Formula & Symmetry & Method & Volume per atom [Å^3/atom] \\
\hline
InGaAl2O6 & R3 & PBEsol & 9.7 \\